Calculated properties

thermal ALD of MoSi2 on Mo/Si-terminated tetragonal MoSi2(110) from MoF5, then Si2H6, doses: 10 Pa for 2 s then 100 Pa for 10 s, with 5 s purges by a mean-field microkinetic model on rev-vdW-DF2 (worse than guessing on published processes) (remark: this model missed its lab check; growth from the precursor alone may be false; some by-products' volatility is assumed; by-products leave only because the model's crowding weakens their binding; self-limited growth; the outcome rests on a by-product's vapour pressure, which is very unsure) -> net per-cycle Mo growth at 100 °C 3.5 atoms/nm², net per-cycle Si growth at 100 °C 7.1 atoms/nm²